DFT results

compound & space group & system & functional & remark & isotropic ⁴³Ca hyperfine coupling a [MHz] & anisotropic ⁴³Ca hyperfine constant b (A∥ = a + 2b) [MHz] \\
\hline
4H-SiC & - & Ca_Si, 4H polytype, charge -1, spin 1/2, on the quasi-cubic site of Si, about Cs symmetry, nucleus: Ca with 5 C at 2.23 to 2.95 Å, part of the defect, 2.23 Å from the atom with the most spin & PBEsol on HSE06 geometries & the isotropic part lacks core polarization & 0.72 & -8.05 \\
α-Al2O3 & - & Ca_Al-C_Al associate, charge -3, spin 1/2, about C1 symmetry, nucleus: Ca with 6 O at 2.06 to 2.40 Å and 1 C at 2.75 Å, part of the defect, 2.75 Å from the atom with the most spin & HSE06 & the isotropic part lacks core polarization & 0.59 & -0.13 \\
wurtzite AlN & P63mc & Ca on Al's site next to Ge on Al's site, charge -1, spin 1/2, about C1 symmetry, nucleus: Ca with 5 N at 2.19 to 2.96 Å, part of the defect, 3.28 Å from the atom with the most spin & PBEsol on HSE06 geometries & this charge is never the stable one; the isotropic part lacks core polarization & -0.24 & -0.12 \\
GaN & - & Ge_Ga-Ca_Ga associate, charge +1, spin 1/2, about C1 symmetry, nucleus: Ca with 4 N at 2.19 to 2.27 Å, part of the defect, 2.25 Å from the atom with the most spin & PBEsol on HSE06 geometries & the isotropic part lacks core polarization & 3.22 & -4.90 \\